{"compound": "am-InGaZnO4 with a surface OH concentration of 6.9 per nm²", "system": "surface O atom (bonded to Zn and Ga, and to Ti of the adsorbate; 0.6 Å below the adsorbate-free surface's top heavy atom) beside the adsorbed product of the step O-H* + Ti(NMe2)4 → O-Ti(NMe2)3* + HNMe2, areal coverage of 0.86 per square nanometer", "method": "r2SCAN+rVV10", "remark": "one small patch, and a learned potential made the glass; the surface is metastable, as it has a lower form; the product may have lower forms", "O-Zn bond distance [Å]": 1.88, "O-Ga bond distance [Å]": 1.94, "surface–adsorbate O–Ti bond length [Å]": 1.98}